Compound & Space group & Case & Theory & Remark & Computed electronic band gap [eV] & expt. \\
\hline
AgHg$_2$InSe$_4$ & I$\bar{4}$2m & -3% biaxial strain parallel to (001) & r2SCAN & - & 0.00 & - \\
GaInSSe$_2$ & Cc & under biaxial strain of -1.5% in the (010) plane, other dimensions fixed & HISS & - & 2.55 & - \\
CdOSc$_2$ & R3m & - & HSE06 & - & 0.00 & - \\
Mg$_2$O$_7$SrTi$_2$ & Imm2 & at 12 GPa & AM05+U & doubtful & 2.20 & - \\
Ni2CuGa & P4/mmm & - & optB88-vdW & - & 0.00 & - \\
zirconium silicate & I4$_1$/amd & -1% biaxial strain parallel to (110) & TPSSh & - & 5.84 & unstrained ZrSiO4 (body-centred tetragonal, I41/amd): band gap = 6.5 eV (approximate) \\
Zn3MoN4 & Pmn21 & - & PBEsol+DMFT & - & 2.42 & - \\
AgBeO$_4$V & I$\bar{4}$ & - & HSE06 & - & 3.64 & - \\
Al$_2$As$_6$BGaIn$_2$ & Cm & - & r2SCAN & - & 0.50 & - \\
InBiSe2 & R3m & - & optB88-vdW & - & 0.35 & - \\
ordered TiSi$_{0.5}$Ge$_{1.5}$ & Amm2 & in the unit cell of Mo$_2$SiGe$_3$ & HISS+SOC & - & 0.00 & - \\
LiNbO$_6$Sc$_2$ & R3 & +4.5% biaxial strain parallel to (0001) & r²SCAN+rVV10 & - & 4.05 & - \\
Mg3Cu2In & P4/mmm & -0.75% biaxial strain in the (001) plane & HSE06 & - & 0.00 & - \\
Bi$_2$Cl$_2$STe & P3m1 & - & HSE06+D3 & - & 1.62 & - \\
K$_2$PdSe$_2$ & Immm & - & evGW0@r²SCAN & - & 2.46 & - \\
MgZnO2 & P4/nmm & +1.5% uniaxial strain along [100] & revM11 & - & 9.87 & Mg0.5Zn0.5O (alloy): band gap = 4.5 eV (film) \\